{"compound": "β-SiC", "system": "Si-site Ru (RuSi), 3C polytype, charge +1, spin 1/2, about D2d symmetry, nucleus: Si with 4 C at 1.88 to 1.90 Å, 3.12 Å from the atom with the most spin, mean of 8 alike", "method": "r2SCAN on HSE06 geometries", "remark": "the isotropic part lacks core polarization", "²⁹Si Fermi contact term [MHz]": -6.10, "b(²⁹Si) (A∥ = a + 2b) [MHz]": -1.21}
{"compound": "diamond cubic Si", "space_group": "Fd-3m", "system": "Au on Si's site next to Ga on Si's site, charge 0, spin 1, about C3v symmetry, nucleus: Si with 4 Si at 2.36 to 2.37 Å, 5.82 Å from the atom with the most spin, mean of 3 alike", "method": "PBEsol on HSE06 geometries", "remark": "the ground state is unsure; the isotropic part lacks core polarization", "²⁹Si Fermi contact term [MHz]": -5.09, "b(²⁹Si) (A∥ = a + 2b) [MHz]": -1.36}
{"compound": "β-Si3N4", "system": "P-Ti pair (PSi–TiSi), charge -2, spin 1/2, about C1 symmetry, nucleus: Si with 4 N at 1.67 to 1.75 Å, 3.1 Å from the atom with the most spin", "method": "HSE06", "remark": "the isotropic part lacks core polarization", "²⁹Si Fermi contact term [MHz]": -17.7, "b(²⁹Si) (A∥ = a + 2b) [MHz]": -1.17}
{"compound": "zinc-blende Si0.5Ge0.5", "system": "Si-site Hg (HgSi), an ordered alloy, charge -1, spin 1/2, about Cs symmetry, nucleus: Si with 4 Ge at 2.39 to 2.41 Å, 6.15 Å from the atom with the most spin, mean of 2 alike", "method": "r2SCAN on HSE06 geometries", "remark": "sensitive to the k-mesh; the isotropic part lacks core polarization", "²⁹Si Fermi contact term [MHz]": -16.0, "b(²⁹Si) (A∥ = a + 2b) [MHz]": -3.81}
{"compound": "alpha-quartz SiO2", "space_group": "P3221", "system": "Ge on Si's site next to interstitial Na, charge 0, spin 1/2, about C1 symmetry, nucleus: Si with 4 O at 1.60 to 1.63 Å, 3.06 Å from the atom with the most spin", "method": "DD-PBE0 on HSE06 geometries", "remark": "this charge is never the stable one; the isotropic part lacks core polarization", "²⁹Si Fermi contact term [MHz]": 8.55, "b(²⁹Si) (A∥ = a + 2b) [MHz]": -0.68}
{"compound": "hafnon (HfSiO4)", "system": "Y-H pair (Y_Hf–H_i), charge +1, spin 1/2, about C1 symmetry, nucleus: Si with 4 O at 1.60 to 1.68 Å, 1.68 Å from the atom with the most spin", "method": "HSE06", "remark": "the isotropic part lacks core polarization", "²⁹Si Fermi contact term [MHz]": 21.8, "b(²⁹Si) (A∥ = a + 2b) [MHz]": -0.73}